Calculated properties

HCOOH(ads) → HCO(ads) + OH(ads) on Cl-covered Mo(110), initial Cl coverage 5.3 atoms nm⁻², 1.12 nm² cell by optB88-vdW//rev-vdW-DF2 (remark: the same calculation in rev-vdW-DF2 missed its lab check on clean surfaces' barriers; the layer rearranges into a higher form than its reference, and a lower one may exist; any barrier to entering the layer is left out) -> saddle-point energy with respect to the gaseous reactant -0.79 eV
Zn(C2H5)2(ads) → Zn(C2H5)(ads) + C2H5(ads) on Cl-covered Rh(111), initial Cl coverage 6.0 atoms nm⁻², 1.01 nm² cell by r2SCAN+rVV10//rev-vdW-DF2 (remark: the same calculation in rev-vdW-DF2 missed its lab check on clean surfaces' barriers; any barrier to entering the layer is left out; the slab's lower magnetic state isn't used) -> saddle-point energy with respect to the gaseous reactant -0.99 eV